Simulation summary

Compound  Space group  System  Method  Remark  Result
amorphous In-Ga-Zn oxide (In:Ga:Zn = 5:1:6)  -  O atom (bonded to 1 In and 2 Zn; to 1 In and 3 Zn without the defect; 2.29 Å from the defect) at interstitial H (charge -1; as a hydroxyl; nearest metals Zn at 2.4 Å, Zn at 2.5 Å, In at 2.5 Å, Zn at 2.5 Å and In at 2.9 Å)  r2SCAN  not checked against measurements; a learned potential made the glass; metals trap two of the electrons, and in HSE06 such forms are almost never as stable as charge +1; includes a lasting rearrangement of the glass; without the cell's charged background, about 0.2 eV higher per unit of positive charge; with the core hole its sign may differ  O 1s binding energy shift in the initial-state approximation, relative to the O mean in the pristine film 0.04 eV; initial-state O 1s core-level binding energy shift relative to the same atom in the defect-free structure -0.38 eV
rutile TiO2 with 1 Ge for Ti in 8 formula units  -  stress-free, space group C2/m, the ideal rutile cell's axes a ≤ b  LDA  not checked against measurements  a 4.533 Å; b 4.533 Å; lattice parameter c 2.916 Å; cell volume per formula unit 29.95 Å^3; max(abs(α − 90°), abs(β − 90°), abs(γ − 90°)) 0.1 deg
otherwise adsorbate-free Si(001)-(2×1)  -  reaction SnH2* → SnH* + H* (decomposition of an adsorbed fragment; the group's H moves to a surface Si atom that is bonded to its site) bridging neighbouring atoms of two dimers in one row (Si and Si), lateral cell area of 2.36 nm²  r2SCAN+rVV10  this method missed its lab check on barriers; a state with two lone dangling bonds may have a lower, spin-polarized form  activation energy 0.58 eV; reverse barrier height E_b,rev 1.10 eV
amorphous In-Zn-O with In:Zn = 1:3  -  In atom (bonded to 5 O; 3.69 Å from the defect) (the lower in coupling of 2 such) at an O vacancy holding one H (charge -1; as H on metal; the missing O was bonded to 1 In and 3 Zn; nearest metals Zn at 1.5 Å, Zn at 1.7 Å, Zn at 1.8 Å, Zn at 2.6 Å and Zn at 2.9 Å)  r2SCAN  such values missed their lab check, which had only other elements; a learned potential made the glass; metals trap two of the electrons, and in HSE06 such forms are almost never as stable as charge +1  C_Q(¹¹⁵In) -289 MHz; quadrupolar asymmetry 0.82
gas-phase dissociative electron attachment e⁻ + W(vinyl)F5 → WF5⁻ + C2H3  -  -  PBE0-D3(BJ)//ωB97X-D3(BJ)  not checked against measurements  E_th (thermochemical, 0 K) 0.14 eV
tungsten  Im-3m  free-standing (110) nanofilm (thickness 0.9 nm), 4 monolayers  r2SCAN  this method missed its lab check on elements' work functions  work function Φ 4.86 eV
carbon interstitial impurity at the (111) twin interface in MnP-type NiSi  -  area per solute atom of 1.14 nm²  PBEsol  not checked against measurements; the cut leaves faces that lie above the crystal's plain ones  solute-induced change in the work of separation per solute atom in the Rice-Wang model, lowest-energy site on either fracture surface (negative = embrittling) -0.41 eV
gaseous AsCl2(NEt2)  -  name: dichloro(diethylamino)arsine  ωB97M-V//ωB97X-D3(BJ)  not checked against measurements; the ion is at best metastable  adiabatic ionization energy (AIE) 8.22 eV